## orthorhombic BeSiN2, sodium-on-silicon substitution, 1 in 8
r2SCAN+D3(BJ) results
substitution energy E_sub: 9.43 eV

## TiPt6Sn [P4/mmm]
WC results
average DOS within approximately ±0.4 eV of the Fermi level: 0.457 states/eV per atom